First-principles data

1. WMo3 (Fm-3m), (110) surface, 4.4 Å film: MS1 (remark: doubtful: it includes the strain energy of another functional's geometry) surface energy 3.0 J/m^2
2. Ca₂CdSbBi (Cmc2₁, #36), (100) surface plane, t_film = 9.3 Å: r²SCAN surface energy 0.8 J/m^2
3. Al2B3P4As (R3m), (11-20) surface, 6.9 Å film: r2SCAN+D4 surface energy 1.0 J/m^2
4. PtGaSi (P4/nmm, #129), (100) surface plane, t_film = 10.2 Å: HSE06 (remark: doubtful: it includes the strain energy of another functional's geometry) surface energy 1.2 J/m^2